We ran r²SCAN on a Zn atom (bonded to 4 O; 3.10 Å from the defect) at an O vacancy holding one H (charge +1; as H on metal; the missing O was bonded to 1 In, 1 Ga and 1 Zn; nearest metals Zn at 1.9 Å, In at 2.2 Å, In at 3.0 Å, Zn at 3.1 Å and Zn at 3.1 Å) in amorphous InGaZnO_x (In/Ga/Zn molar ratio 2/1/3) (remark: such values missed their lab check; a learned potential made the glass; includes a lasting rearrangement of the glass; the sign means little, as η is near 1) and found that its electric quadrupole interaction constant C_Q(⁶⁷Zn) is -17.7 MHz and its ηQ is 0.90.
We ran LAK on r2SCAN geometries on a Zn atom (bonded to 4 O; 3.34 Å from the defect) at an O vacancy holding two H (charge 0; as two H on metals; the missing O was bonded to 2 In and 2 Zn; nearest metals Zn at 1.9 Å, In at 2.4 Å, Zn at 2.6 Å, In at 2.8 Å and Zn at 3.0 Å) in amorphous oxide of In and Zn in the atomic ratio 1:2 (remark: such values missed their lab check; a learned potential made the glass) and found that its electric quadrupole interaction constant C_Q(⁶⁷Zn) is -16.5 MHz.
We ran r²SCAN on a Zn atom (bonded to 4 O; 2.69 Å from the defect) at interstitial H (charge -1; as a hydroxyl; nearest metals Ga at 2.4 Å, Zn at 2.7 Å, Ga at 2.8 Å, Ga at 3.0 Å and Ga at 3.0 Å) in amorphous oxide of Ga and Zn in the atomic ratio 2:1 (remark: such values missed their lab check; a learned potential made the glass; metals trap two of the electrons) and found that its electric quadrupole interaction constant C_Q(⁶⁷Zn) is 22.2 MHz and its ηQ is 0.42.
When a Zn atom (bonded to 4 O; 3.19 Å from the defect) at interstitial H (charge -1; as H on metal; nearest metals Ga at 1.5 Å, Zn at 2.1 Å, Ga at 2.5 Å, Ga at 2.8 Å and Ga at 2.9 Å) in amorphous oxide of Ga and Zn in the atomic ratio 5:1 is calculated with HSE06 on r2SCAN geometries (remark: such values missed their lab check; a learned potential made the glass; usually not the lowest form at this charge), the electric quadrupole interaction constant C_Q(⁶⁷Zn) is 9.9 MHz.